DFT results

* N-for-O substitution in amorphous In-Ga oxide with 2 In to every 1 Ga, mean across sites, E_F at CBM, reservoirs ½N₂ and ½O₂: DD-PBE0 (remark: a learned potential made the glass; not checked against measurements, and a related check on crystals missed) defect formation energy, q = +1 5.55 eV, defect formation energy, q = -1 3.78 eV
* Ti(CH3CH(CH3)O)3 adsorbed on Si-terminated C49-TiSi2(021) (axes a < c < b): RPBE//rev-vdW-DF2 (remark: the same calculation in rev-vdW-DF2 missed its lab check) E_f (vs. Ti(s), CH₄(g), H₂O(g), H₂(g)) 4.89 eV
* interstitial F in amorphous In-Ga-Zn oxide (In:Ga:Zn = 1:1:2), at a site where it rests at charge -1 as a fluoride ion, with F bonded to In at 2.14 Å, In at 2.17 Å, Fermi level at the conduction band minimum, against ½F2: hybrid DFT (HSE06) (remark: a learned potential made the glass; not checked against measurements; one site in one model) defect formation energy, q = -1 -3.44 eV
* Ti(cyclo[CCHCHCHCHCH]) adsorbed on Al-terminated γ-TiAl(110): r²SCAN+rVV10//rev-vdW-DF2 (remark: the same calculation in rev-vdW-DF2 missed its lab check; the slab's lower magnetic state isn't used) formation energy referenced to solid Ti and gas-phase CH₄ and H₂ 6.24 eV
* H2O impurity (one molecule, intact or as two OH) in underdense amorphous InGaZnO₄ (5.53 g/cm³), at a site beside a void where it rests at charge 0 as two hydroxyls, with O bonded to Ga at 1.97 Å, Zn at 2.01 Å, and O bonded to Ga at 1.90 Å, Ga at 1.91 Å, Fermi level at the conduction band minimum, against water vapour: DFT (r2SCAN) (remark: a learned potential made the glass; not checked against measurements, and a related check on crystals missed; without dispersion; one site in one model; includes a lasting rearrangement of the glass) defect formation energy, q = 0 -1.25 eV
* NH/Mo(110) with 7.1 NH nm⁻² preadsorbed, surface cell area 1.12 nm²: rev-vdW-DF2 (remark: this method missed its lab check on clean surfaces; the layer rearranges into a higher form than its reference, and a lower one may exist; the layer has a lower arrangement that the search missed; the search may have missed a lower arrangement of the layer) formation energy referenced to gas-phase NH₃ and H₂ -1.02 eV, E_ads − E_ads(clean surface), positive if weaker 0.43 eV
* near-interface V_O at the 4H-SiC(112̄0)/SiO₂ interface, 4.0 Å into the amorphous SiO2 from interface 2, at a site bonded to 2 Si, Fermi level at the VBM of 4H-SiC, against O2 molecules: DFT (r2SCAN) (remark: one site in one model; not checked against measurements) formation energy (q = 0) 5.83 eV
* nitrogen-on-oxygen substitutional defect in amorphous indium-gallium-zinc oxide (In:Ga:Zn molar ratio of 2:1:1), O site initially coordinated by four In (2.10, 2.17, 2.19, 2.38 Å), Fermi level at the CBM, chemical potentials from ½N₂ and ½O₂: DD-PBE0 (remark: a learned potential made the glass; not checked against measurements, and a related check on crystals missed; a single hole may be bound too weakly; one site in one model) defect formation energy, q = 0 4.69 eV
* CH3CH2CH2CH adsorbed on Si-terminated tetragonal WSi2(112): r²SCAN+rVV10//rev-vdW-DF2 (remark: the same calculation in rev-vdW-DF2 missed its lab check) formation energy referenced to gas-phase CH₄ and H₂ 2.48 eV
* Ni(Me-amd) adsorbed on Al/Ni-terminated NiAl(110) precovered with 4.3 CN per nm², 0.94 nm² cell, Me-amd: N,N'-dimethylacetamidinate: RPBE//rev-vdW-DF2 (remark: the same calculation in rev-vdW-DF2 missed its lab check on clean surfaces; the surface itself rearranges; the search may have missed a lower arrangement of the layer) E_f (vs. Ni(s), CH₄(g), NH₃(g), H₂(g)) 5.08 eV, E_ads − E_ads(clean surface), positive if weaker -0.47 eV
* SiHI adsorbed on the Cu (111) facet: rev-vdW-DF2 (remark: this method missed its lab check) E_f [SiH₄(g)/HI(g)/H₂(g) reference] -1.37 eV
* SiFN(CH₃)₂ surface species on an MoSi₂(112) slab (tetragonal, Si-terminated): RPBE//rev-vdW-DF2 (remark: the same calculation in rev-vdW-DF2 missed its lab check; the surface itself rearranges) E_form relative to CH₄, NH₃, SiH₄, HF and H₂ gases 0.80 eV
* Co(cyclo[C(CHCH3)CHCHCHCH])(EtCp) adsorbed on Al/Co-terminated CoAl(110): RPBE//rev-vdW-DF2 (remark: the same calculation in rev-vdW-DF2 missed its lab check) formation energy referenced to solid Co and gas-phase CH₄ and H₂ 17.64 eV
* amorphous Ga₂O₃ containing an Cl_i defect, at a site where it rests at charge -1 as a chloride ion, with Cl bonded to Ga at 2.30 Å, Fermi level at the conduction band minimum, against ½Cl2: HISS (remark: a learned potential made the glass; not checked against measurements; one site in one model) defect formation energy, q = -1 -1.60 eV
* N-for-O substitution in amorphous Ga-Zn oxide with 1 Ga to every 1 Zn, n-type limit (E_F at the CBM), chemical potentials set by ½N₂ and ½O₂, original first shell of the O site: Ga at 1.83 Å, Zn at 1.97, 2.07 and 2.31 Å: hybrid DFT (HSE06) (remark: a learned potential made the glass; not checked against measurements, and a related check on crystals missed; one site in one model) defect formation energy, q = +1 6.17 eV, defect formation energy, q = -1 3.56 eV
* nitrogen-on-oxygen substitutional defect in amorphous indium-gallium-zinc oxide (In:Ga:Zn molar ratio of 1:4:1), original site bonds O–Ga 1.91 Å, O–Zn 1.92 Å, O–In 2.44 Å, E_F = E_CBM, chemical potentials from ½N₂ and ½O₂: hybrid DFT (HSE06) (remark: a learned potential made the glass; not checked against measurements, and a related check on crystals missed; one site in one model) defect formation energy, q = +1 5.40 eV, defect formation energy, q = -1 3.27 eV